Simulation summary

## monoclinic HfO2 in P21/c, interstitial Rh, net spin 0 μB at charge +1 and 1 μB at charge 0
HISS + one-dimensional multiphonon theory with HSE06 coupling results
remark: one charge is never the lowest (negative U); a lower electronic state was found; other routes probably dominate; such values missed their lab check badly, and real capture can be far faster
σ_n (direct multiphonon, 300 K, q = +1): 3.5e-17 cm²

## wurtzite gallium nitride, Rh on the Ga site, net spin moment: 0 μB for charge +2, 1 μB for charge +1
DD-r2SCAN + one-dimensional multiphonon theory with HSE06 coupling results
remark: such values missed their lab check badly, and real capture can be far faster
direct multiphonon hole capture cross-section at 300 K, charge state +1: 9e-18 cm²

## 4H-SiC in P63mc, Nb on Si's site, on the quasi-cubic site of Si, net spin 0 μB at charge +1 and 1 μB at charge 0
r2SCAN + one-dimensional multiphonon theory with HSE06 coupling results
remark: other routes probably dominate; such values missed their lab check badly, and real capture can be far faster
direct multiphonon hole capture cross-section at 300 K, charge state 0: 3.6e-24 cm²

## β-silicon nitride, As on the Si site, net spin moment: 0 μB for charge -1, 1 μB for charge -2
r2SCAN + one-dimensional multiphonon theory with HSE06 coupling results
remark: it has rearranged away from the named sites; one charge is never the lowest (negative U); the carrier changes its orbital on the way; from an extrapolated curve; depends on where the coupling is taken; such values missed their lab check badly, and real capture can be far faster
σ_n (direct multiphonon, 300 K, q = -1): 7e-20 cm²

## bixbyite indium oxide in No. 206, Ni on the In site, 6-fold O-coordinated In site, mean distance 2.18 Å, total magnetic moment 0 μB for q = +1 and 1 μB for q = 0
HISS + one-dimensional multiphonon theory with HSE06 coupling results
remark: a lower electronic state was found; from an extrapolated curve; other routes probably dominate; depends on where the coupling is taken; such values missed their lab check badly, and real capture can be far faster
σ_n (direct multiphonon, 300 K, q = +1): 2.3e-18 cm²

## diamond cubic silicon, pair made of a substitutional Sn dopant and a substitutional Pt dopant, net spin moment: 0 μB for charge +2, 1 μB for charge +1
DD-r2SCAN + one-dimensional multiphonon theory with HSE06 coupling results
remark: such values missed their lab check badly, and real capture can be far faster
direct multiphonon hole capture cross-section at 300 K, charge state +1: 1.7e-16 cm²

## quartz (silica) in No. 154, F on the O site, μ_tot(q = 0) = 1 μB, μ_tot(q = -1) = 0 μB, q = 0 in a metastable atomic configuration
HSE06 + one-dimensional multiphonon theory results
remark: one charge is never the lowest (negative U); it has rearranged away from the named sites; one vibration describes it poorly; other routes probably dominate; such values missed their lab check badly, and real capture can be far faster
direct multiphonon hole capture cross-section at 300 K, charge state -1: 4.5e-19 cm²
direct multiphonon hole capture cross-section at 150 K, charge state -1: 2.9e-19 cm²
direct multiphonon hole capture cross-section at 450 K, charge state -1: 1.1e-18 cm²
C_p (300 K, direct multiphonon capture, defect charge q = -1 before capture): 2.6e-12 cm³/s
thermal activation energy of σ_p near 300 K, hole capture by the defect in charge state -1: 0.04 eV

## monoclinic ZrO2 in P21/c, Re on Zr's site, net spin 3 μB at charge 0 and 2 μB at charge -1
HISS + one-dimensional multiphonon theory with HSE06 coupling results
remark: near or past the s-wave limit, so it only shows fast capture; such values missed their lab check badly, and real capture can be far faster
σ_n (direct multiphonon, 300 K, q = 0): 2.8e-14 cm²